1. PuMgAcO6 (P312): r²SCAN enthalpy of formation -2.94 eV/atom
2. IrRhCrV (Pmmm): r²SCAN (remark: metallic, and in good metals electrons carry most of the heat) bulk-to-shear modulus ratio 1.95, longitudinal wave velocity 5.77 km s⁻¹, vt 3.18 km s⁻¹, average elastic wave velocity vm 3.55 km s⁻¹, θD 443 K, κph,min 1.2 W m⁻¹ K⁻¹
3. Sc2CrVO6 (R3): r2SCAN+U Bader partial charge averaged over Sc sites 2.10 e, Bader partial charge averaged over Cr sites 1.86 e, Bader partial charge averaged over V sites 1.95 e, Bader partial charge averaged over O sites -1.33 e
4. TiTlCs2Br6 (P-1): r2SCAN+U+rVV10 electron DOS mass mde 2.0 m_0, conduction band effective density of states Nc at room temperature 7.4e+19 per cm³, energy distance to the next-lowest conduction band with the same spin orientation 0.08 eV, ΔE from CBM to opposite-spin CBM 0.68 eV, hole mass 6.1 m_0, effective hole mass for density of states calculations 2.9 m_0
5. Sr2MgPd3Ga4 (P-4m2): r²SCAN EFG tensor eigenvalue Vzz for Sr 3.04 ×10²¹ V/m², EFG asymmetry parameter η at the Sr site 0.00, magnitude of CQ(Sr) 22.5 MHz, highest pure quadrupole resonance frequency of strontium 3.74 MHz, EFG tensor eigenvalue Vzz for Mg 0.09 ×10²¹ V/m², EFG asymmetry parameter η at the Mg site 0.00
6. Al4GaIr (I4_1/amd): r²SCAN elastic shear modulus 51.8 GPa, modulus of elasticity 133 GPa, transverse contraction ratio 0.29, crystal density 5.86 g/cm^3, B 104 GPa, universal anisotropy index A^U 0.34
7. HgK3Cs3F8 (R-3m): r²SCAN atomic volume 23.3 A^3/atom
8. CrAlPt2O8 (Immm): r²SCAN absolute local spin moment on Cr including SOC 1.68 μB, net spin magnetic moment including spin–orbit interaction 1.29 μB per formula unit
9. C26H42Cl4N4O (P1): r2SCAN+rVV10 per-atom electron population of the occupied C(2p) states 2.9, normalized first moment of the occupied C 2p projected density of states about the VBM -4.69 eV, per-atom electron population of the occupied H(1s) states 0.7, normalized first moment of the occupied H 1s projected density of states about the VBM -5.17 eV, per-atom electron population of the occupied O(2p) states 5.0, normalized first moment of the occupied O 2p projected density of states about the VBM -3.12 eV
10. MnMg30CuO32 (P4/mmm): r2SCAN+U magnitude of CQ(Mn) 0.824 MHz, highest pure quadrupole resonance frequency of manganese 0.247 MHz
11. Ga3Cm(BO3)4 (R32): r²SCAN VB effective density of states at room temperature 3.8e+20 per cm³, separation of the two highest valence bands in the VBM spin channel 0.06 eV, ΔE to VB top of opposite spin 0.23 eV
12. Pt12Pd3Ru (P4/mmm): r²SCAN closest Pt–Pt contact distance 2.75 Å, shortest Ru–Pt distance 2.75 Å, shortest Pd–Pt distance 2.78 Å